{"formula": "pristine cobalt (0001) substrate", "case": "surface Co atom (bonded to 9 Co, and to O of the adsorbate; level with the adsorbate-free surface's top heavy atom; one of 2 alike) beside reacted MoOCl4 (split into Cl2MoO (on Co) and 2 × Cl (on Co)), θ = 1.19 nm⁻²", "xc": "PBEsol ΔSCF on r2SCAN+rVV10 geometries", "remark": "its lab check passed, but had no case like this; its calibration, in a metal, may not carry over; other products may be lower; about the mean of a spin-split line", "core-level Co 2p3/2 binding energy (from the Fermi level, calibrated to one measured line) [eV]": 778.19}
{"formula": "adsorbate-free (111) surface of CoSi₂ with Si/Co/Si as its top three atomic layers", "case": "surface Co atom (bonded to 7 Si, and to Br of the adsorbate; 0.5 Å below the adsorbate-free surface's top heavy atom; one of 2 alike) beside reacted Br2 (split into 2 × Br (on Co and Si)), θ = 0.91 nm⁻²", "xc": "r2SCAN ΔSCF on r2SCAN+rVV10 geometries", "remark": "its lab check passed, but had no case like this; its calibration, in a metal, may not carry over; other products may be lower", "core-level Co 2p3/2 binding energy (from the Fermi level, calibrated to one measured line) [eV]": 778.23}